DFT results

tetragonal intermetallic VIr4Pd3 [No. 139], on the lattice of VIr4Ni3 by HSEsol → calculated VBM–CBM gap 0.00 eV
orthorhombic SiCl2F3Br [No. 64], at 0.5 GPa by rVV10 → calculated VBM–CBM gap 1.91 eV
triclinic C5H4N2O3S2 [No. 2] by DFT-LDA → calculated VBM–CBM gap 2.08 eV
Hf2WSi2Ge [Cmmm] by GGA-PBEsol (remark: doubtful: it relaxed to a cell whose proportions differ from the given one's by over 8%) → calculated VBM–CBM gap 0.00 eV
β-dichromium nitride [No. 162] by r2SCAN-L → calculated VBM–CBM gap 0.00 eV [expt.: band gap 0 eV (metallic, no gap)]
cubic intermetallic CaCu4In [No. 216], at 6 GPa by r2SCAN meta-GGA → calculated VBM–CBM gap 0.00 eV
orthorhombic intermetallic La4PtZn2Pd [No. 25], on the lattice of La4PtNi2Pd by r2SCAN+rVV10 → calculated VBM–CBM gap 0.00 eV
orthorhombic intermetallic Ca4RhAl3 [No. 25] by r2SCAN-L → calculated VBM–CBM gap 0.00 eV
trigonal Sn4Si3Ge [No. 156], +1.5% biaxial strain in the (0001) plane by mBJ → calculated VBM–CBM gap 0.41 eV
rhombohedral Zr7C3N4 [No. 166], -0.5% uniaxial strain along [11-20] by GGA-PBEsol → calculated VBM–CBM gap 0.00 eV
rhombohedral intermetallic Mo6Al7 [No. 166], +1% uniaxial strain along [0001] by GGA-PBEsol → calculated VBM–CBM gap 0.00 eV
Ag6CdGa [P4/mmm] by HSE06 hybrid DFT → calculated VBM–CBM gap 0.00 eV
Mg2ZnAs2 [Ibam], -1.5% uniaxial strain along [001] by DFT-LDA → calculated VBM–CBM gap 0.00 eV
InGaAl8As4P6 [Pm], -1.5% biaxial strain in the (001) plane by r2SCAN50 → calculated VBM–CBM gap 4.07 eV
Ti4AlN3 [P63/mmc], +3% biaxial strain in the (10-10) plane by r2SCAN+D3(BJ) → calculated VBM–CBM gap 0.00 eV [expt.: unstrained Ti4AlN3 (P63/mmc): band gap 0 eV (a metal, no gap)]
rhombohedral Sr2CuO2I [No. 166] by sX-LDA → calculated VBM–CBM gap 3.65 eV